Calculated properties

Al4N3Sb [Cm] by r2SCAN+D3(BJ) -> average volume per atom 14.6 Å3/atom